Calculated properties

Measurements on Ti2GaN (P63/mmc) find a density of 5.75 g/cm³ (hexagonal, from lattice parameters). Within DFT-r2SCAN, Ti2GaN (P63/mmc) is found to have a mass density of 5.75 g/cm^3, a formation energy ΔEcp relative to the most competing phases of -42 meV/atom and a N(EF) of 0.41 per eV per atom.
Within HSE06, intrinsic part, bands filled at 300 K, SbTe5 (P2/m) is found to have a spin Hall conductivity (HSE06) of 303 ħ/e S/cm and an unconventional spin Hall conductivity (HSE06, spin polarisation along the spin flow) of 186 ħ/e S/cm.
BeZnSn2As4 (I-42m) was studied in DFT-HSE06, where its formation energy from the elements equals -0.2 eV atom⁻¹.
lead bismuth niobate (PbBi2Nb2O9) (I4/mmm) was studied in r²SCAN with the gap of HSE06, with independent particles, where its highest principal refractive index n_max (λ → ∞) equals 2.46 and its Wemple–DiDomenico oscillator energy equals 7.1 eV.
LVOP (LiVO(PO4)) (Pnma) was studied in r²SCAN+U with the gap of HSE06, with independent particles, where its extinction coefficient k of the film at 193 nm equals 0.60 and its film RI at 193 nm equals 2.29.
SmPtSi (I41md) was studied in DFT-r2SCAN, where its bulk modulus B0 equals 128 GPa.
Within DFT-HSE06, scandium trihydroxide (Sc(OH)3) (R-3) is found to have a calculated VBM–CBM gap of 7.2 eV.
Within HSE06, with r²SCAN's spin-orbit correction, BaSrMgTeO6 (F-43m) is found to have a calculated photodiode Eg of 4.34 eV.
Be5Te3Se2 (C2) was studied in DFT-r2SCAN, where its average sound velocity vm equals 3.47 km s⁻¹, its fastest elastic wave speed in any crystal direction equals 5.50 km s⁻¹, its speed of the slowest acoustic mode in its slowest direction equals 2.70 km s⁻¹, its polycrystalline acoustic impedance equals 24.9 MRayl and its Cahill minimum thermal conductivity κ_min at 300 K equals 0.78 W/(m·K).
Within r²SCANh, HoTa3O9 (P21/m) is found to have an ε_inf of 4.62, a frequency of the lowest-lying optic mode at the zone centre of -40 cm-1 and a highest phonon frequency at Γ with the non-analytical term correction of 976 cm-1.
CrMnSb2 (P-3m1) was studied in r²SCAN, with independent particles, where its extinction coefficient k of the film at 365 nm equals 2.34 and its film RI at 365 nm equals 2.52.
Li2Ba2In (P4/mbm) was studied in DFT-r2SCAN (remark: the magnetic order is undecided), where its magnetic moment per atom equals 0.1 μ_B/atom.